When Gd,Ga-codoped polar orthorhombic (Pca2_1) ZrO2 with Gd on 3.12% and Ga on 3.12% of the cation sites and compensating vacancies on 1.56% of the O sites (stress-free cell, one SQS of composition Zr30GdGaO63, uniform +P to -P reversal, polar ↔ spacer layers) is calculated with DFT (LDA) (remark: not checked against measurements), the energy barrier to polarisation reversal, ΔEb is 27.6 meV per formula unit, the ΔE between final and initial polarization states, E_final − E_initial, with dopants kept on their original sites is 15.0 meV per formula unit and the spontaneous polarization Ps (half the switched charge along c) is 49.7 μC cm⁻².